Simulation summary

* silver orthovanadate [C2/c, no. 15]: HSE06 electronic permittivity 4.41, lowest optical vibration at Γ 35 cm⁻¹, highest vibration at Γ, with the longitudinal shift 883 cm⁻¹